formula & space group & system & theory & remark & result \\
\hline
Zn$_{4}$SeS$_{3}$ & P$\bar{4}$3m, No. 215 & Ru$_{\mathrm{Zn}}$, ordered compound, μ$_{i}$ set to the pure elements & r2SCAN with HSE06 band edges & not checked against measurements & formation energy with Fermi level in mid gap 3.36 eV; most stable charge with Fermi level in mid gap 0.00 e \\
[Ge(C$_{4}$H$_{4}$O$_{6}$)(H$_{2}$O)] (solvent: water) & - & distorted trigonal pyramidal, singlet, ligand bound by 1 alcohol O and 1 carboxyl O, protonated at alcohol O and carboxyl O; ligand, in any protonation state: L-tartrate & B3LYP-D4/C-PCM with no outer waters & - & bond length from Ge to the ligand's alcohol O 1.870 Å; bond length from Ge to the ligand's carboxyl O 1.968 Å; bond length from Ge to water 2.152 Å \\
aqueous-phase Si–H scission by OH⁻ in the Si(SiH$_{3}$)$_{3}$-H cluster model of Si & - & associative attack at 1 molar etchant, with 2 more water molecules included explicitly & PBE0-D3(BJ)/SMD//B3LYP-D4 & this method missed its lab check; the change with temperature is unreliable & log10 of the Eyring rate per bond in s⁻¹ (80 °C, 1 mol/L of etchant) 2.3 \\
amorphous CaMgSi2O6 & - & one triplet O2 molecule, at one cell's lowest site, centred 2.75 Å from the nearest atom of the undisturbed glass, closest contact O to Mg 2.72 Å & r2SCAN+rVV10 & not checked against measurements; a learned potential made the glass; the search can miss sites where the gas takes an electron or reacts & solution energy (from the free gas, negative if bound) -0.34 eV; zero-point correction to the solution energy 0.03 eV \\
reaction Ru(dmbd)(CO)3* → Ru(dmbd)(CO)2* + CO* on Ru(10-15) & - & dmbd: 2,3-dimethylbutadiene & rev-vdW-DF2 & this method puts whole depositions too far uphill; a bond is so stretched that an adsorbate may be little more than its pieces & reaction energy (each species adsorbed separately) -1.10 eV \\
fluorinated α-Al$_{2}$O$_{3}$(0001) with 10.2 F/nm² & - & reaction Al(CH3COO)* + F* + CH3COOH(g) → Al(CH3COO)2* + HF(g) at a top Al atom (originally bonded to 3 F and 3 O), restructured surface, 1.37 nm² supercell & r2SCAN+rVV10 & not checked against measurements; the surface has many rebuilt forms, and lower ones may exist & reaction energy of the ligand's uptake -0.54 eV \\
α-quartz SiO2 & P3221 & C on O's site next to F on O's site, net spin 1 μB at charge 0 and 0 μB at charge -1 & r²SCAN & such values missed their lab check & emission width at 0 K (electron capture at charge 0) 0.68 eV; emission width at 0 K (hole capture at charge -1) 0.68 eV \\
saddle point for the gas-phase WO2Cl2 + SiH2Cl2 → WH(O)2Cl + SiHCl3 ligand-exchange reaction & - & singlet path & ωB97X-D3(BJ) & - & Si-Cl distance (forming bond) 2.34 Å; Si-Cl Mayer bond order (forming bond) 0.65 \\
amorphous Ga-Zn-O with Ga:Zn = 2:1 & - & Ga atom (bonded to 4 O; 3.34 Å from the defect) at an O vacancy holding one H (charge -1; as H on metal; the missing O was bonded to 2 Ga and 1 Zn; nearest metals Ga at 1.8 Å, Ga at 1.9 Å, Ga at 3.1 Å, Ga at 3.1 Å and Zn at 3.3 Å) & HSE06 on r2SCAN geometries & such values missed their lab check; a learned potential made the glass; metals trap two of the electrons & quadrupole coupling C_Q of ⁷¹Ga -6.4 MHz \\
the aqueous cleavage of the Si-N bond of SiF3-NHSiH3 (a cluster model of silicon nitride) by acid hydrolysis with H3O⁺ & - & 6 further explicit waters, etchant at 1 mol/L, associative path & PBE0-D3(BJ)/SMD//B3LYP-D4 & this method missed its lab check; no saddle was found, so a constrained structure stands in for it & Gibbs energy of the fourth transition state relative to the separated reactants (Si-N breaks, 25 °C) 5.4 kJ/mol \\
hydroxylated bixbyite In2O3(111), with 3.4 bridging OH per nm² & - & reaction O-H* + Sn(OMe)4 → O-Sn(OMe)3* + MeOH (first ligand exchange), 1.78 nm² cell & RPBE//r2SCAN+rVV10 & not checked against measurements & adsorption energy before reaction (negative if bound) -0.49 eV; reaction energy (from the separated reactants to the separated products) 0.28 eV; reaction energy (from the separated reactants to the separated products, at the best site found) -0.27 eV; reaction energy (from the separated reactants to the adsorbed products, before desorption) 0.12 eV; desorption energy of the gaseous product 0.15 eV \\
unsupported ($\bar{1}$11) nanosheet comprising 6 cationic layers of m-Hf$_{0.5}$Zr$_{0.5}$O$_{2}$ (P21/c) & - & Hf and Zr in alternate planes, with 2 H2O taken up on each face, doped with 1 Ti for Hf per 44 Å² cell, dopants in the middle layers & r2SCAN on r2SCAN+rVV10 geometries & not checked against measurements & solution energy (taking up rutile TiO2 and giving off monoclinic HfO2) 0.346 eV per Ti \\